DFT results

When Ta2W9Mo (space group P-3m1) is calculated with DFT (PBEsol), the average volume per atom is 15.9 Å³ per atom.